HSE06-D3(BJ)//r2SCAN+rVV10 run on Cu2O(100) model of the Cu native oxide, with 5.6 bridging OH sites per nm², bis(ethylcyclopentadienyl)ruthenium adsorbed on a full inhibitor layer of acetylacetone (enol) (bound by Hacac + OH* → C5H7O2* + H2O; 2.8 per nm²), less one molecule per cell,, lateral cell area: 1.43 nm² (remark: not checked against measurements) finished: molecular adsorption energy, E(surface + molecule) − E(surface) − E(molecule) = -1.04 eV